When a neutral Ni vacancy in ZrNiCuZn (F-43m) (32-atom cell) is calculated with r2SCAN-L, the density of states N(E) averaged over approximately E$_F$ ± 0.4 eV is 0.687 states/eV per atom.
We ran r2SCAN+D3(BJ) on a sheet of PtSSe (P-3m1) (1 layer) and found that its cleavage energy E$_{cl}$ is 0.44 J/m^2.
When Rb$_2$TeSe$_2$ (No. 36) is calculated with N12-SX, the calculated smallest valence-to-conduction band gap at the same k-point is 1.645 eV.
We ran HSE06+D3(BJ) on P substituting for Se in Hf3S4SeTe (Cm) (1 in 4) and found that its calculated largest gap near E$_F$ is 0.208 eV and its calculated highest occupied to lowest unoccupied eigenvalue gap is 0.000 eV.
We ran DFT-r2SCAN on a neutral Rh-on-La antisite in LaYRh4Si4 (P4/mmm) (40-atom cell) and found that its density of states N(E) averaged over approximately E$_F$ ± 0.4 eV is 0.411 states/eV per atom.
When a (010) slab of Ca$_3$Pd$_2$Au (No. 65) (14.8 Å thick film) is calculated with DFT-HSE06, the calculated bandgap is 0.00 eV.
We ran DFT-r2SCAN on a $\mathrm{H_{i}}^{×}$ center in monoclinic Ba$_2$CoSi$_2$O$_7$ (24-site supercell) and found that its total spin moment m$_s$ of the cell is 5 μB and its largest single-site spin moment (m$_{max}$) is 2.538 μB.
We ran HISS on a $\mathrm{Fe_{Ni}}$ center (site 1 of 4) in Ti$_4$Ni$_4$Ge$_3$Si (No. 6) (site fraction 1/8) and found that its density of states N(E) averaged over approximately E$_F$ ± 0.4 eV is 0.214 states/eV per atom, its spin polarisation near the Fermi level is -15.25 %, its total spin moment m$_s$ of the cell is 1.956 μB and its largest single-site spin moment (m$_{max}$) is 2.907 μB.